Simulation summary

crystal	space group	system	functional	remark	result
amorphous In-Ga-O with In:Ga = 1:1	-	Ga atom (bonded to 5 O at 1.85 to 2.00 Å), defect-free, melt-quenched sample 4	HSE06 on r2SCAN geometries	such values missed their lab check; a learned potential made the glass	quadrupole coupling C_Q of ⁷¹Ga -14.0 MHz
non-crystalline HfO2 carrying 6.7 OH per nm² of surface	-	N atom (bonded to 2 C and Zr, and to Hf of the surface) of intact adsorbed Zr(NMe2)4, adsorbed at a surface density of 0.84 × 10¹⁴ per cm²	HSE06 ΔSCF on r2SCAN+rVV10 geometries	not checked against measurements; one small patch, and a learned potential made the glass; at best metastable, as a reacted form is lower; a bond of the surface opens	core-level N 1s binding-energy shift (relative to N bonded to 2 C and Zr in gaseous Zr(NMe2)4) 0.08 eV
H interstitial in amorphous In-Ga-O (In:Ga = 1:2)	-	-	HISS	a learned potential made the glass; not checked against measurements	standard deviation over samples of the transition level (+1/-1, between each charge's most stable site, counting only the hydride at -1) 0.10 eV; standard deviation over samples of the transition level (+1/-1, between each charge's most stable site) 0.14 eV
AlN(0001), with NH2 on three in four of the top Al atoms and NH3 on the rest	-	MoO2Br2 adsorbed, 1.00 nm² cell	r2SCAN+rVV10	includes a surface proton's move; the polar slab has an unscreened field	change in the cell's dipole moment on adsorption (positive if its positive end points outward) -1.56 e Å; zero-point correction to the adsorption energy 0.10 eV; harmonic entropy of adsorption (250 °C, 1 bar) -212 J/(mol K)
Al(acac) adsorbed on Mo(110)	-	acac: acetylacetonate	optB88-vdW//rev-vdW-DF2	the same calculation in rev-vdW-DF2 missed its lab check	formation energy (against Al(s), CH4(g), H2O(g) and H2(g)) 1.36 eV
(Sr, Zr)-codoped w-AlN with Sr on 25% and Zr on 25% of cation sites	-	σ = 0, single SQS configuration, Al24Sr12Zr12N48	r2SCAN	-	static permittivity perpendicular to c (at fixed strain) 12.80; static permittivity along c (at fixed strain) 15.98
α-Ti	No. 194	diffusion of the Ag_Ti-V_Ti complex, path: the lowest for long-range travel within one plane	RPBE	a rival form or path lies close; the same calculation in PBEsol missed its lab check	migration volume (positive if pressure raises the barrier) 1.4 Å³; slope of the migration barrier with tensile biaxial strain in the (001) plane -32 meV/%; slope of the migration barrier with tensile strain under uniaxial stress along [100] (minimum over orientations) -47 meV/%; slope of the migration barrier with tensile strain under uniaxial stress along [100] (maximum over orientations) 65 meV/%
CaF2	No. 225	As_Ca center	HSE06	-	emission width at 300 K (hole capture at charge 0) 0.92 eV
CHOH(ads) → HCO(ads) + H(ads) on the Pt(111) surface	-	-	harmonic transition-state theory on r2SCAN+rVV10//rev-vdW-DF2	the same calculation in rev-vdW-DF2 missed its lab check on barriers	log10 of the forward rate constant in s⁻¹ (200 °C) 11.4; log10 of the forward rate constant in s⁻¹ (300 °C) 11.8; log10 of the forward rate constant in s⁻¹ (400 °C) 12.0; log10 of the backward rate constant in s⁻¹ (300 °C, per site at unit coverages) 8.0
bare (111)-oriented rhodium surface	-	Cl atom (bonded to Al, and to Rh of the surface; one of 2 alike) of intact adsorbed AlCl3, adsorbed at a surface density of 1.01 × 10¹⁴ per cm²	PBEsol ΔSCF on r2SCAN+rVV10 geometries	not checked against measurements; at best metastable, as a reacted form is lower	core-level Cl 2p3/2 binding-energy shift (relative to Cl bonded to Al in gaseous AlCl3, after adding the adsorbate-free surface's work function) -2.63 eV
amorphous 2:2:1 indium-gallium-zinc oxide	-	Ga atom (neighbours O at 1.79, 1.87, 1.88 and 2.00 Å; nearest metal Ga at 2.84 Å; 3.25 Å from the defect) at interstitial H (charge +1; as a hydroxyl; nearest metals Ga at 2.3 Å, Zn at 2.5 Å, Zn at 2.9 Å, In at 3.0 Å and In at 3.1 Å)	HSE06 ΔSCF on r2SCAN geometries	not checked against measurements; a learned potential made the glass; without the cell's charged background, about 0.2 eV higher per unit of positive charge	core-level Ga 2p binding-energy shift (relative to its element's mean in the defect-free film) 0.19 eV
hydroxylated α-cristobalite SiO2(101) with 4.9 single silanols per nm², after adsorption of 0.6 HCl per nm²	-	surface unit cell of 1.63 nm²	rev-vdW-DF2//r2SCAN+rVV10	-	shift of the vacuum level from the unmodified surface (against the potential deep in the slab) -0.02 eV
gas-phase dissociation Hf(NMe2)3(OH) → Hf(NMe2)2(OH) + NMe2	-	-	B2GP-PLYP-D3(BJ)//ωB97X-D3(BJ)	not checked against measurements	bond dissociation energy at 0 K 4.17 eV
the gas-phase reaction [Cd(OtBu)2]2 → 2 Cd(OtBu)2	-	-	a collision-limit estimate on r2SCAN-D4//PBE0-D3(BJ)	not checked against measurements	log10 of an upper bound on the high-pressure rate constant in s⁻¹ (200 °C) 2.8; log10 of an upper bound on the high-pressure rate constant in s⁻¹ (300 °C) 5.9; log10 of an upper bound on the high-pressure rate constant in s⁻¹ (400 °C) 8.1
rutile TiO2/GeO2 (110) superlattice	-	2 and 1 cation planes in turn, stress-free, space group Cmmm, the ideal rutile cell's axes a ≤ b, single domain at 0 K and fixed strain	LDA	the same calculation in r2SCAN+rVV10 missed its lab check; undoped rutile TiO2 comes out much too soft	mean static permittivity 91.6; static permittivity normal to the layers 37.1; static permittivity along a 53.3; static permittivity along b 53.3; static permittivity along c 168
gaseous MnOF2	-	name: difluorooxomanganese	ωB97X-D3(BJ)	-	harmonic wavenumber (mode 1 of 6 in ascending order) 168 cm-1; harmonic wavenumber (mode 2 of 6 in ascending order) 187 cm-1; harmonic wavenumber (mode 3 of 6 in ascending order) 272 cm-1; harmonic wavenumber (mode 4 of 6 in ascending order) 674 cm-1; harmonic wavenumber (mode 5 of 6 in ascending order) 780 cm-1; harmonic wavenumber (mode 6 of 6 in ascending order) 1049 cm-1
vanadium-doped 2H-MoSe2 (P63/mmc) at a doping level of 5.0×10²⁰ atoms/cm³ (3.12% Mo-site substitution)	-	periodically doped bulk layered solid, neutral dopants, cell held at the pristine r2SCAN+rVV10 size and shape, no spin-orbit interaction	r2SCAN on r2SCAN+rVV10 geometries	not checked against measurements	Fermi level below the valence band edge (undoped host with as many holes in rigid bands) 0.240 eV; density of states at the Fermi level (undoped host with as many holes in rigid bands) 3.3e+21 per eV per cm³
product complex for WCl5 + Si(NH2)3 → WCl4 + SiCl(NH2)3 in the gas phase	-	triplet; second reactant: a molecular model of a K centre, which is a threefold Si with an unpaired electron; surface modeled: silicon nitride	ωB97M-V//ωB97X-D3(BJ)	not checked against measurements; strong spin-orbit coupling is left out	enthalpy at 298 K relative to the separated reactants -373.5 kJ/mol
single Cu atom on freestanding monolayer h-BN with a single B vacancy whose 3 rim atoms are exchanged for O	-	-	r2SCAN+rVV10	this method missed its lab check	binding energy (at its deepest site, against the free atom, positive if bound) 0.61 eV; energy relative to the free atom (at the transition state for passing through) 1.78 eV; energy relative to bulk Cu (at its deepest site) 3.53 eV; energy relative to bulk Cu (at the transition state for passing through) 5.92 eV; energy relative to an adatom on the pristine sheet (at its deepest site) -0.03 eV; energy relative to an adatom on the pristine sheet (at the transition state for passing through) 2.36 eV
interstitial O2 in amorphous InGaZnO_x (In:Ga:Zn = 1:1:4)	-	mean over sites beside voids	HISS	a learned potential made the glass; not checked against measurements, and a related check on crystals missed	effective correlation energy U 0.51 eV
amorphous Ga2O3 (a-Ga2O3)	-	O atom (of those within 4 Å) whose 1s level changes most at an O vacancy (charge +2)	LAK ΔSCF on r2SCAN geometries	not checked against measurements; a learned potential made the glass; some sites aren't minima in HSE06; some sites include a lasting rearrangement of the glass	scatter (1σ) of the core-level O 1s binding-energy shift (over 16 sites) 0.26 eV
the reaction AlClI2* → AlI2* + Cl* on Al/Co-terminated CoAl(110)	-	-	optB88-vdW//rev-vdW-DF2	the same calculation in rev-vdW-DF2 missed its lab check; an adsorbate has partly split	activation barrier from the adsorbed reactant 0.95 eV
EtSH adsorbed on bare rutile TiO2(110)	-	not dissociated, surface concentration 0.87E14 cm-2	r2SCAN+rVV10	-	deformation energy of the surface 0.20 eV; deformation energy of the adsorbate 0.08 eV; interaction energy of the deformed adsorbate and surface -1.49 eV; nonlocal dispersion term of the adsorption energy -0.37 eV
alpha-Al2O3	R-3c	interstitial C, net spin 1 μB at charge +1 and 0 μB at charge 0, in a metastable form at charge +1	r2SCAN + one-dimensional multiphonon theory with HSE06 coupling	one charge is never the lowest (negative U); other routes probably dominate; such values missed their lab check badly, and real capture can be far faster	direct multiphonon capture cross-section at 300 K (electron capture at charge +1) 1.1e-24 cm²
Ti2AlN	No. 194	migration of the Mo interstitial	HSE06 on r2SCAN geometries	not checked against measurements; a hybrid on so coarse a k-mesh is unreliable in a metal	migration barrier (within the (001) plane) 0.51 eV
Ru (0001), bare	-	reaction HfCl4 → HfCl3* + Cl* at a full inhibitor layer of hexanethiol (bound by HexSH → C6H13S* + ½ H2; 5.7 per nm²), less one molecule per cell,, lateral cell area 1.57 nm², under 10 Pa of gas	transition-state theory on optB88-vdW//r2SCAN+rVV10	not checked against measurements; from a constrained structure, not a true saddle; the inhibitors move aside, over an unknown barrier; the top may be a constrained point on the way into the layer; with estimated vibrations	log10 of the net rate per site in s⁻¹, ignoring competing reactions (150 °C) -7.6; log10 of the net rate per site in s⁻¹, ignoring competing reactions (250 °C) -6.4; log10 of the net rate per site in s⁻¹, ignoring competing reactions (350 °C) -6.8
polar orthorhombic (Pca21) Hf0.5Zr0.5O2 with Mn on 9.38% of the cation sites and compensating vacancies on 4.69% of the O sites	-	stress-free, one quasi-random Zr15Hf14Mn3O61 cell, single domain, axis 1 the long one and 3 along the polarization as counted from fluorite	PBEsol	not checked against measurements	piezoelectric constant e33 -1.05 C/m²; piezoelectric constant e31 -0.24 C/m²; piezoelectric constant e32 -1.12 C/m²; piezoelectric constant e15 0.10 C/m²; piezoelectric constant e24 0.84 C/m²
SiF adlayer on the Si-terminated TaSi2(10-12) surface	-	1.53 nm² surface supercell	RPBE//rev-vdW-DF2	not checked against measurements; the surface itself rearranges; lies above a mixture of thinner and denser layers in rev-vdW-DF2	mean formation energy per adsorbate (5.9 per nm², against HF(g), SiH4(g) and H2(g)) -1.15 eV
Ir(111) surface with a 1/4 ML (2×2) oxygen overlayer in fcc hollow sites	-	F atom (in F2S; bonded to S; one of 2 alike) of reacted SF4 (split into F2OS (with O from the slab, on Ir) and 2 × F (on Ir)), adsorbed at a surface density of 0.98 × 10¹⁴ per cm²	r2SCAN on r2SCAN+rVV10 geometries	other products may be lower	Bader charge of F (ground state) -0.68 e; Bader charge of F (with the core hole, counting its charge) 0.00 e; adsorbate's gain of Bader electrons with the core hole (which overstates the charge transfer) 0.64; range of the initial-state F 1s shifts over the like atoms (highest less lowest) 0.05 eV
amorphous In-Ga-O with In:Ga = 3:1	-	H atom (of a hydroxyl; nearest O at 0.970 and 2.37 Å; its O has Ga at 1.92 Å (which has 3 O), In at 2.32 Å (6 O), In at 2.34 Å (6 O)) at an O vacancy holding two H (charge +2; as one H on metal and a hydroxyl; the missing O was bonded to 2 In and 2 Ga; nearest metals Ga at 2.0 Å, In at 2.2 Å, Ga at 2.2 Å, In at 2.7 Å and Ga at 3.4 Å)	HSE06 on r2SCAN geometries	such values missed their lab check, which had only other elements; a learned potential made the glass	quadrupole coupling C_Q of ²H 0.290 MHz; field-gradient asymmetry η 0.04
ligand-exchange pathway from AlH(CH3)2 + SiH2I2 to Al(CH3)2I + SiH3I in the gas phase	-	-	ωB97X-D3(BJ)	-	reaction entropy at 298 K and 1 bar -3.6 J/(mol K); zero-point contribution to the reaction enthalpy 4.0 kJ/mol
the aqueous oxidation of the Ge-H bond of Ge(SiH3)2(OH)-H (a cluster model of SiGe) by HO2⁻	-	3 further explicit waters, etchant at 1 mol/L, multistep oxidation	ωB97M-V/C-PCM//B3LYP-D4	this method missed its lab check; the change with temperature is unreliable; probably too high, as this functional overestimates saddles with a long O-O bond; ωB97M-V's barriers for Ge and SiGe are far above those from measured etch rates	log10 of the Eyring rate per bond in s⁻¹ (80 °C, 1 mol/L of etchant) -5.4